{"compound": "WSi2(s) formation via WCl5(g) + 13/2 SiHCl3(g) → WSi2(s) + 9/2 SiCl4(g) + 13/2 HCl(g)", "method": "rev-vdW-DF2", "remark": "this method missed its lab check, putting depositions too far uphill", "ΔE_elec of reaction [eV]": 0.87, "reaction free energy at 200 °C with each gas at 1 bar [eV]": -0.85, "reaction free energy at 300 °C with each gas at 1 bar [eV]": -1.18, "reaction free energy at 400 °C with each gas at 1 bar [eV]": -1.52}
{"compound": "monoclinic ZrO2", "system": "native zirconium interstitial, charge +1, spin 1/2, about C1 symmetry, nucleus: Zr with 7 O at 2.13 to 2.44 Å and 2 Zr at 2.57 to 2.76 Å, part of the defect and with the most spin", "method": "PBEsol on HSE06 geometries", "atomic spin population (Voronoi partitioning) [electrons]": 0.314}
{"compound": "m-HfO2", "system": "vacancy–hydrogen complex (V(O)–H(i)), charge -2, at a 4-fold site of O, C1 symmetry, local vibrational mode: the 3rd highest of 3", "method": "r2SCAN", "remark": "may lie within the host's longitudinal optical band", "change in harmonic vibrational frequency on ¹⁸O labelling of one ¹⁶O lying 2.23 Å from the H of the defect [cm-1]": -6.9}
{"compound": "two-atom system of uncharged Be and Ru in free space", "system": "lowest electronic state found, spin-unrestricted", "method": "scalar-relativistic r2SCAN", "remark": "spin-contaminated, so the true ground state's may differ", "N↑ − N↓ at 1.5 Å separation": 2, "N↑ − N↓ at 1.6 Å separation": 2, "N↑ − N↓ at 1.8 Å separation": 2}
{"compound": "α-Al2O3", "system": "lanthanum–vacancy complex (La(Al)–V(O)), charge 0, atom: O with 4 Al at 1.88 to 2.10 Å and 1 La at 2.78 Å, 2.6 Å from the defect", "method": "HSE06 ΔSCF on r2SCAN geometries", "remark": "such values missed their lab check", "O 1s core-electron binding energy shift (ΔCEBE) relative to the pristine lattice [eV]": -0.01}
{"compound": "gaseous VO2Cl", "system": "name: chlorodioxovanadium", "method": "r2SCAN-D4//ωB97X-D3(BJ)", "remark": "not checked against measurements", "VEA [eV]": 2.52, "adiabatic electron affinity [eV]": 2.88}
{"compound": "WCl5/MgO(100), clean surface", "system": "coverage 0.71 per nm², intact", "method": "r2SCAN+rVV10", "remark": "a bond of the surface opens", "total Bader charge summed over the adsorbate atoms, net of nuclear charge [e]": -0.58, "change in vacuum level on adsorption [eV]": 1.32, "adsorbate magnetic moment, Hirshfeld spin analysis, magnitude [μB]": 1.02}
{"compound": "pseudomorphic Pt on clean Ta-terminated θ-TaN(0001)", "method": "rev-vdW-DF2", "remark": "the same calculation in r2SCAN+rVV10 missed its lab check on wetting", "formation energy per atom of monolayer 1 relative to the unstrained bulk metal (negative = wetting) [eV]": -1.47, "energy change per atom on transferring metal from its unstrained bulk to monolayer 2 [eV]": 0.11, "energy change per atom on transferring metal from its unstrained bulk to monolayer 3 [eV]": 0.28, "first-monolayer wetting energy per unit area relative to the bulk metal (negative = wetting) [J m-2]": -3.16}
{"compound": "MeSH adsorbed on bare Rh(111)", "system": "coverage 1.01 per nm², intact", "method": "vdW-DF2", "remark": "at best metastable, as a reacted form is lower in r2SCAN+rVV10", "minimum S-Rh distance between adsorbate S and surface Rh [Å]": 2.38}
{"compound": "two-atom system of uncharged Ca and Rb in free space", "system": "lowest electronic state found", "method": "scalar-relativistic r2SCAN", "energy of the next electron configuration found above the lowest at 0.25 Å separation [eV]": 0.85, "energy of the next electron configuration found above the lowest at 0.3 Å separation [eV]": 0.57, "energy of the next electron configuration found above the lowest at 0.35 Å separation [eV]": 0.18, "energy of the next electron configuration found above the lowest at 0.7 Å separation [eV]": 0.36, "energy of the next electron configuration found above the lowest at 0.8 Å separation [eV]": 0.25, "energy of the next electron configuration found above the lowest at 0.9 Å separation [eV]": 0.01}
{"compound": "Mo(110)-(2×1) with 0.5 ML of O in threefold hollow sites", "system": "surface Mo atom (bonded to H, O and 10 Mo, and to C of the adsorbate; 1.2 Å below the adsorbate-free surface's top heavy atom) beside reacted InMe3 (split into CH3In (on Mo) and 2 × CH3 (on Mo)), coverage 0.89 per nm²", "method": "r2SCAN on r2SCAN+rVV10 geometries", "remark": "other products may be lower", "Bader charge on Mo in the ground state [e]": 0.45, "final-state Bader charge of Mo, including the core-hole charge [e]": 0.00}
{"compound": "clean RuAl(110) surface", "system": "surface Ru atom (bonded to 6 Al and 4 Ru, and to N and Hf of the adsorbate; 0.2 Å above the adsorbate-free surface's top heavy atom) beside intact adsorbed HfCp(NMe2)3, coverage 1.00 per nm²", "method": "RPBE ΔSCF on r2SCAN+rVV10 geometries", "remark": "its lab check passed, but had no case like this; partly dissociated, with a bond stretched by over 18%; at best metastable, as a reacted form is lower", "Ru 3d5/2 CLS relative to the substrate component [eV]": 0.28}